Task: estimate the r²SCAN+rVV10 result for the reaction NH3(g) → N(surface) + 3/2 H2(g) on bare Ir(100) following nitrogen adsorption, 0.9 × 10¹⁴ cm⁻² N added (1.18 nm² supercell) (remark: this method missed its lab check).
Answer: mean reaction energy (from zero up to this coverage) 0.71 eV

Q: What does HSE06//r²SCAN+rVV10 give for the reaction O(surface) + 2 HF(g) → 2 F(surface) + H2O(g) on initially clean rutile SnO2(110) with 7.0 O atoms per nm² each replaced by 2 F atoms (1.29 nm² supercell) (remark: not checked against measurements; a rebuilt layer, which a real surface needn't reach; sensitive to the slab's thickness)?
A: The mean reaction energy (from zero up to this coverage) is -1.12 eV and the mean reaction energy (from 4.7 per nm² up to this coverage) is -0.26 eV.

Q: What does r²SCAN+rVV10 give for the reaction 1/2 O2(g) → O(surface) on Ge(111), with one H on each top Ge atom, after adsorbing 0.8 O per nm² (1.25 nm² cell) (remark: this method missed its lab check on metals)?
A: The mean reaction energy (from zero up to this coverage) is -2.52 eV.

Task: estimate the rev-vdW-DF2//r²SCAN+rVV10 result for the reaction HBr(g) → Br(surface) + 1/2 H2(g) on bare Rh(111) following bromine adsorption, 8.0 × 10¹⁴ cm⁻² Br added (0.75 nm² supercell) (remark: r2SCAN+rVV10 missed its lab check; r2SCAN+rVV10's magnetism here may be an artefact).
Answer: mean reaction energy (from zero up to this coverage) -1.17 eV

Q: What does r²SCAN+rVV10 give for the reaction O(surface) + Br2(g) → 2 Br(surface) + 1/2 O2(g) on initially bare α-Al2O3(1-102), after replacing 6.6 O per nm² by 2 Br each (1.22 nm² cell) (remark: not checked against measurements; a rebuilt layer, which a real surface needn't reach)?
A: The mean reaction energy (from zero up to this coverage) is 1.03 eV.

Task: estimate the RPBE//r²SCAN+rVV10 result for the reaction N(surface) + 3 HF(g) → 3 F(surface) + NH3(g) on AlN(0001) at 3 F per 4 top-layer Al, in which 2.0 N atoms per nm² have each been replaced by 3 F (1.00 nm² supercell) (remark: not checked against measurements; a rebuilt layer, which a real surface needn't reach; the polar slab has an unscreened field).
Answer: mean reaction energy (from zero up to this coverage) -3.53 eV and mean reaction energy (from 1.0 per nm² up to this coverage) -3.87 eV

Q: What does rev-vdW-DF2//r²SCAN+rVV10 give for the reaction Cl(g) → Cl(surface) on ZrN(100) surface carrying 1.2 adsorbed chlorine atoms per nm², with no adsorbates beforehand (0.84 nm² supercell) (remark: not checked against measurements)?
A: The mean reaction energy (from zero up to this coverage) is -4.57 eV.

Q: What does r²SCAN+rVV10 give for the reaction O(g) → O(surface) on H-passivated 4H-SiC(000-1), one H on each outermost C, after 1.0 O per nm² have been taken up (0.98 nm² supercell) (remark: this method missed its lab check on metals; a rebuilt layer, which a real surface needn't reach; on the hexagonally stacked one of this polytype's two terraces)?
A: The mean reaction energy (from zero up to this coverage) is -4.64 eV.

Q: What does r²SCAN+rVV10 give for the reaction Br(g) → Br(surface) on InP(110) surface carrying 1.4 adsorbed bromine atoms per nm², with no adsorbates beforehand (1.47 nm² supercell) (remark: this method missed its lab check on metals)?
A: The mean reaction energy (from zero up to this coverage) is -2.64 eV.

Q: What does RPBE//r²SCAN+rVV10 give for the reaction Cl(g) → Cl(surface) on bare Ru(10-10) following chlorine adsorption, 2.2 × 10¹⁴ cm⁻² Cl added (0.92 nm² supercell) (remark: r2SCAN+rVV10 missed its lab check; its electronic state is in doubt; r2SCAN+rVV10's magnetism here may be an artefact)?
A: The mean reaction energy (from zero up to this coverage) is -3.51 eV.

Q: What does RPBE//r²SCAN+rVV10 give for the reaction NH2(surface) + HBr(g) → Br(surface) + NH3(g) on β-Si3N4(10-10) with 4.5 NH2 per nm² and 4.5 NH per nm², after exchanging 1.5 NH2 per nm² for Br (1.32 nm² supercell) (remark: not checked against measurements)?
A: The mean reaction energy (from zero up to this coverage) is -0.16 eV and the mean reaction energy (from 0.8 per nm² up to this coverage) is -0.11 eV.

Q: What does RPBE//r²SCAN+rVV10 give for the reaction HCl(g) → Cl(surface) + 1/2 H2(g) on bare Au(111) following chlorine adsorption, 6.9 × 10¹⁴ cm⁻² Cl added (0.87 nm² supercell) (remark: r2SCAN+rVV10 missed its lab check; a rebuilt layer, which a real surface needn't reach)?
A: The mean reaction energy (from zero up to this coverage) is 0.37 eV.